First-principles data

Q: What does HSE06 on r²SCAN geometries give for an In atom (neighbours O at 2.09, 2.11, 2.16 and 2.34 Å; nearest metal Ga at 3.05 Å; 3.05 Å from the defect) with the most spin in its sphere at an O vacancy holding one H (charge 0; as H on metal; the missing O was bonded to 1 In, 1 Ga and 1 Zn; nearest metals Ga at 1.7 Å, Zn at 1.9 Å, Zn at 2.9 Å, In at 3.1 Å and In at 3.6 Å) in amorphous InGaZnO4 of low density (5.24 g/cm³) (remark: not checked against measurements; a learned potential made the glass; it may ionize in a larger cell; this method's Ga and In couplings were 30 to 70% too small in two measured radicals; the isotropic part lacks core polarization)?
A: The isotropic ¹¹⁵In HFCC is 5091 MHz, the principal value of A(¹¹⁵In) with the smallest magnitude is 5021 MHz, the principal hyperfine parameter Aii of ¹¹⁵In (second largest in magnitude) is 5025 MHz and the ¹¹⁵In hyperfine coupling tensor principal component (largest in magnitude) is 5226 MHz.